First-principles data

GGA-PBEsol predicts that MnRhCoZn (F-43m) has a net magnetic moment μ of 0.81 μB/atom.
r2SCAN+rVV10 predicts that the (10-10) manganese monogermanide surface (P6/mmm) (t_film = 15.9 Å) has a net magnetic moment μ of 1.26 μB/atom.